When an adsorbed Mo atom on the Si termination of C11b MoSi2(112) (top atoms shifted to the lowest form found in the cut's own cell) is calculated with RPBE + transition-state theory with r2SCAN vibrations (remark: the same calculation in r2SCAN missed its lab check on pure metals' adatoms; a lower path may exist; may depend on the cell's size; uses lower magnetic states in which it wasn't relaxed; this form of the face wouldn't be stable in equilibrium; may not be converged with the cell's size), the log₁₀ δD (surface mass transport, cm³/s, 100 °C, along [11-1], stoichiometric) is -54.1, the log₁₀ δD (surface mass transport, cm³/s, 300 °C, along [11-1], stoichiometric) is -38.1 and the log₁₀ δD (surface mass transport, cm³/s, 400 °C, along [11-1], stoichiometric) is -33.7.